compound  space group  system  theory  remark  surface energy γ [J/m²]
NaSr₃SbO₆  C2, monoclinic  (111)-oriented surface  r2SCAN  perhaps lowered by a distortion  0.7
RbAg₇Al₇MoF₃₂  P1, triclinic  (221)-oriented surface  r2SCAN  -  0.5
NiGeSe  Pca2₁, orthorhombic  (201)-oriented surface, spin polarisation off  r2SCAN  -  0.9
RbSr₃Cu₁₁CoO₁₆  C2/m, monoclinic  (110)-oriented surface  r2SCAN  may be polar  0.7